DFT results

formula & symmetry & system & method & remark & result \\
\hline
monoclinic HfO$_2$ & P2$_1$/c & scandium–fluorine complex ($\mathrm{Sc_{Hf}}$–$\mathrm{F_{O}}$), charge -1, spin 1/2, on the O site with 3 Hf at a mean 2.08 Å, about C1 symmetry, nucleus: O with 4 Hf at 2.12 to 2.28 Å, 2.13 Å from the atom with the most spin & DD-PBE0 on HSE06 geometries & - & ¹⁷O A$_{iso}$ -4.15 MHz; ¹⁷O dipolar hyperfine coupling T (A∥ = a$_{iso}$ + 2T) -7.06 MHz; ¹⁷O nuclear quadrupole coupling e²Qq/h 0.38 MHz; Voronoi spin population of the atom 0.089 electrons \\
theta-Al$_2$O$_3$ & - & vacancy–hafnium complex ($\mathrm{Vac_{Al}}$–$\mathrm{Hf_{Al}}$), charge +1, spin 3/2, on the Al site with 4 O at a mean 1.77 Å and the Al site with 4 O at a mean 1.77 Å, about Cs symmetry, nucleus: O with 3 Al at 1.77 to 1.97 Å, 3.81 Å from the atom with the most spin & DD-PBE0 on HSE06 geometries & the ground state is unsure & ¹⁷O A$_{iso}$ -17.6 MHz; ¹⁷O dipolar hyperfine coupling T (A∥ = a$_{iso}$ + 2T) -11.1 MHz; ¹⁷O nuclear quadrupole coupling e²Qq/h 0.46 MHz; Voronoi spin population of the atom 0.187 electrons \\
monoclinic ZrO$_2$ & - & strontium–niobium complex ($\mathrm{Sr_{Zr}}$–$\mathrm{Nb_{Zr}}$), charge 0, spin 1/2, about C1 symmetry, nucleus: O with 2 Zr at 2.04 to 2.10 Å, 1 O at 2.09 Å and 1 Sr at 2.38 Å, with the most spin & r²SCAN on HSE06 geometries & this charge is never the stable one; in a test radical the isotropic part was over 25% off the all-electron value & ¹⁷O A$_{iso}$ -82.3 MHz; ¹⁷O dipolar hyperfine coupling T (A∥ = a$_{iso}$ + 2T) -83.4 MHz \\